Calculated properties

aqueous [Hf(C6H4O2)(OH)3(H2O)]⁻, distorted octahedral, singlet, ligand bound by 2 phenolic O; ligand, in any protonation state: catecholate by ωB97M-V/SMD//B3LYP-D4 with no outer waters -> lowest Wiberg bond order from Hf to the ligand's phenolic O 0.53, highest Wiberg bond order from Hf to the ligand's phenolic O 0.55, minimum Hf–OH Wiberg bond order 0.76, largest Hf–hydroxide Wiberg bond order 0.80, Wiberg bond index between hafnium and the aqua ligand 0.26